Q: What does LDA on r2SCAN+rVV10 geometries give for an orthorhombic (Pca2_1) Hf0.5Zr0.5O2(111) ferroelectric capacitor with Ru(0001) electrodes at zero bias (6 cation planes thick, ordered alloy, hcp Ru strained to fit the film, abrupt single-domain model, polarization counted from cubic fluorite, with 1/2 O removed and 1/2 N added for each outermost cation at its top interface, polarized away from the top interface) (remark: not checked against measurements; includes any change in the interface's reconstruction)?
A: The energy change from the stoichiometric interface (relative to O2 and N2 at 0 K, uncorrected) is 2.19 eV per O replaced.

Task: estimate the scalar-relativistic Hartree-Fock result for an isolated pair of neutral Cd and Ir atoms (lowest electronic state found, head-on collision, by centre-of-mass energy) (remark: not checked against measurements).
Answer: minimum approach distance at an energy of 300 eV 0.989 Å, minimum approach distance at an energy of 1000 eV 0.745 Å and minimum approach distance at an energy of 3000 eV 0.549 Å

Task: estimate the r2SCAN + SOC + Boltzmann transport with a constant mean free path result for LuAgSi in P-62m (r2SCAN structure) (remark: the same calculation in r2SCAN missed its lab check; so anisotropic that a polycrystal's value can lie far from the mean).
Answer: ordinary RH at 295 K (H ∥ a, low-field limit, negative if electron-like) -38.1 ×10⁻¹⁰ m³/C, RH (ordinary, B → 0, B ∥ c, T = 295 K, negative if electron-like) 60.9 ×10⁻¹⁰ m³/C and ordinary Hall effect (OHE) coefficient averaged over orientations at 295 K (weak field, negative for electrons) -5.08 ×10⁻¹⁰ m³/C

Task: estimate the scalar-relativistic r2SCAN result for a single gas-phase pair of neutral F and Tl atoms (lowest electronic state found).
Answer: energy of the second-lowest electron configuration found relative to the lowest at r = 1.1 Å 0.64 eV and energy of the second-lowest electron configuration found relative to the lowest at r = 1.2 Å 0.56 eV

Q: What does r²SCAN give for an interstitial oxygen atom complexed with a carbon-for-nitrogen substitution in beta-silicon nitride in P6_3/m (charge -1, on the N site with 3 Si at 1.73 to 1.74 Å, atom: Si with 3 N at 1.72 to 1.74 Å and 1 C at 1.84 Å, 1.8 Å from the defect)?
A: The Si Bader charge q (ground state) is 3.00 e and the Si Bader charge variation ΔQ with respect to the perfect lattice is -0.08 e.

Task: estimate the r2SCAN+rVV10 on rescaled PBEsol geometries result for a (301) slab of Al (aluminum) in Fm-3m (unreconstructed, vicinal to (100)) (remark: not checked against measurements).
Answer: work function Φ 4.33 eV
Experimentally, Al (fcc, Fm-3m) has a work function of 4.2 eV (photoelectric).

Q: What does r2SCAN + transition-state theory with a kT/h prefactor give for an O vacancy near the interface of amorphous HfO2 on amorphous InGa3Zn2O8 (6.3 Å into the amorphous InGa3Zn2O8 from interface 1, total charge +1, reaction: H in the O vacancy → the vacancy + H on a nearby anion) (remark: one path at one site in one model; the products have a lower arrangement; not checked against measurements)?
A: The log10(k_rev/s⁻¹) with zero-point energy correction at 125 °C is 3.1 and the log10(k_rev/s⁻¹) with zero-point energy correction at 400 °C is 7.4.

Task: estimate the HSE06 result for V_O in TaN(001)/a-Al2O3/TaN(001) with 4.8×10¹⁴ cm⁻² extra O (2.0 Å from the electrode's outer plane at interface 1, at a site bonded to 2 Al + 1 Ta, 8.0×10¹³ per cm²) (remark: one site in one model; includes another atom's leaving its site).
Answer: defect-to-electrode electron transfer (Bader charge analysis) 0.91

Q: What does transition-state theory on r2SCAN+rVV10 give for bis(ethylcyclopentadienyl)ruthenium adsorbed on a full inhibitor layer of trimethoxy(propyl)silane (bound by Si(nPr)(OMe)3 + H* → SiC5H13O2* + CH4O; 1.6 per nm²) on amorphous Ta2O5 with 4.7×10¹⁴ OH/cm² (1.27 nm² cell, gas at 10 Pa) (remark: not checked against measurements; one patch of a glass that a learned potential made; the slab has a lower form; with estimated vibrations)?
A: The base-10 logarithm of the equilibrium fractional coverage of the intact adsorbate at 250 °C, without reactions is -6.3.

Task: estimate the HSE06 result for an N dangling bond (backed by two Ga and one Al) with S in place of the N near the interface of Al2O3 on Al0.25Ga0.75N(0001) (1.3 Å into the Al0.25Ga0.75N from interface 2, the N face, (000-1), of Al0.25Ga0.75N against Al2O3) (remark: one site in one model; not checked against measurements).
Answer: passivation reaction energy (negative if exothermic) exchanging atoms with orthorhombic S8 and N2 molecules (Fermi level at mid-gap of Al0.25Ga0.75N) -1.58 eV

Task: estimate the HSE06 result for a carbon-for-oxygen substitution in monoclinic zirconia (charge +2, spin 1, on the O site with 3 Zr at a mean 2.09 Å, about C1 symmetry, nucleus: O with 1 C at 1.32 Å and 2 Zr at 2.19 to 2.23 Å, 1.32 Å from the atom with the most spin) (remark: this charge is never the stable one; the ground state is unsure).
Answer: smallest-magnitude principal value of the ¹⁷O hyperfine tensor 8.41 MHz, ¹⁷O A-tensor eigenvalue of intermediate magnitude -14.6 MHz, ¹⁷O A-tensor eigenvalue of largest magnitude -33.7 MHz and core spin-polarisation contribution to A_iso(¹⁷O) 17.1 MHz

Task: estimate the HSE06 result for an interstitial magnesium atom in alpha-quartz silica in P3_221 (with the pure elements as reservoirs) (remark: a lower state may be missing; not checked against measurements).
Answer: formation energy ΔEf with the Fermi level at the center of the bandgap -0.06 eV, lowest-formation-energy charge state at midgap 2 e, E_f(q = +2, EF = E_VBM) -7.87 eV and E_f(q = 0, EF = E_VBM) 3.01 eV